Computed values

SrPtGa in P$\bar{6}$m2, #187 by hybrid DFT (HSE06) -> theoretical bandgap energy 0.00 eV
Zr$_{5}$Cu$_{2}$Al in I4/mmm, #139, (100) surface plane, film thickness 8.6 Å by hybrid DFT (HSE06) -> theoretical bandgap energy 0.00 eV
RuInO$_{4}$ in P2/c, #13, (001) surface plane, film thickness 10.4 Å by hybrid DFT (HSE06) (remark: not the ground state) -> theoretical bandgap energy 1.68 eV
Nb$_{2}$IrCo$_{3}$ in P6$_{3}$/mmc, #194, (10$\bar{1}$0) surface plane, film thickness 12.3 Å by SG4 -> theoretical bandgap energy 0.00 eV
PbTi$_{2}$O$_{5}$ in Pmmn, #59, (100) surface plane, film thickness 7.4 Å by hybrid DFT (HSE06) -> theoretical bandgap energy 4.36 eV
Ag$_{2}$In$_{5}$Sn in Cm, #8, (010) surface plane, film thickness 6.4 Å by optB88-vdW -> theoretical bandgap energy 0.00 eV
Al$_{5}$P$_{4}$Sb in Cm, #8, (010) surface plane, film thickness 7.9 Å by hybrid DFT (HSE06) -> theoretical bandgap energy 1.84 eV
La$_{2}$YRhPd$_{2}$Sn$_{3}$, thin film exposing the (010) face, thickness ≈ 13 Å, indexed as {10-10} in the underlying hexagonal cell, Lu substituted for the outermost La by HISS -> theoretical bandgap energy 0.00 eV
Pb$_{2}$Sn$_{2}$SeTe$_{3}$ in C2/m, #12, (010) surface plane, film thickness 11.1 Å by DFT (r2SCAN) -> theoretical bandgap energy 0.20 eV
PtNi$_{2}$CuAl$_{4}$ in P4mm, #99, (110) surface plane, film thickness 4.1 Å by r2SCAN+rVV10 -> theoretical bandgap energy 0.00 eV
MoAl$_{4}$ in I4/m, #87, (100) surface plane, film thickness 13.1 Å by DFT (r2SCAN) -> theoretical bandgap energy 0.00 eV
SrNi$_{4}$P$_{2}$ in P4$_{2}$/mnm, #136, (001) surface plane, film thickness 3.5 Å by hybrid DFT (HSE06) -> theoretical bandgap energy 0.00 eV
CrRh$_{2}$ in I4/mmm, #139, (110) surface plane, film thickness 9.4 Å by DFT (PBEsol) -> theoretical bandgap energy 0.00 eV
orthorhombic Pt$_{3}$Si, (001) surface plane, film thickness 11.0 Å by DFT (PBEsol) -> theoretical bandgap energy 0.00 eV
Cu$_{2}$Ge in P4/nmm, #129 by hybrid DFT (HSE06) -> theoretical bandgap energy 0.00 eV
InGa$_{3}$N$_{2}$As$_{2}$ in P3m1, #156, (11$\bar{2}$0) surface plane, film thickness 5.4 Å by TM -> theoretical bandgap energy 0.67 eV
Mg$_{4}$In$_{3}$Ga in P4/mmm, #123, (110) surface plane, film thickness 11.3 Å by DFT (r2SCAN) -> theoretical bandgap energy 0.00 eV
PdGa$_{3}$, thin film exposing the (100) face, ~8 Å thick, outermost Ga replaced by Cd by hybrid DFT (HSE06) -> theoretical bandgap energy 0.00 eV
NiSe in R$\bar{3}$m, #166, isolated sheet, 2 ML by HSE06+D3(BJ) -> theoretical bandgap energy 0.00 eV
ScHf$_{4}$Rh$_{5}$ in P4/mmm, #123, (110) surface plane, film thickness 4.6 Å by hybrid DFT (HSE06) -> theoretical bandgap energy 0.00 eV
NaAlI$_{4}$ in I$\bar{4}$, #82, (100) surface plane, film thickness 7.1 Å by DFT (LDA) -> theoretical bandgap energy 3.93 eV
YSc$_{2}$Al$_{6}$ in P6/mmm, #191, (10$\bar{1}$0) surface plane, film thickness 13.4 Å by HSE12s -> theoretical bandgap energy 0.00 eV
ScTi$_{3}$Co$_{4}$Ni$_{4}$ in Cm, #8 by DFT (r2SCAN) (remark: doubtful) -> theoretical bandgap energy 0.00 eV
WTiO$_{4}$ in Pmc2$_{1}$, #26 by hybrid DFT (HSE06) -> theoretical bandgap energy 0.00 eV